Calculated properties

| Crystal | Case | Functional | Remark | ²H NMR quadrupolar coupling parameter C_Q [MHz] | Asymmetry parameter η of the electric field gradient tensor |
|---|---|---|---|---|---|
| a-InGaZnO4 model prepared by cooling at 270 K/ps | H atom (of a hydroxyl; nearest O at 0.974 and 2.02 Å; its O has Ga at 2.02 Å (which has 5 O), Zn at 2.07 Å (5 O), In at 2.23 Å (5 O)) at interstitial H (charge +1; as a hydroxyl; nearest metals Zn at 2.6 Å, Ga at 2.7 Å, In at 2.7 Å, Zn at 2.7 Å and Zn at 2.8 Å) | r²SCAN | such values missed their lab check, which had only other elements; a learned potential made the glass | 0.271 | 0.00 |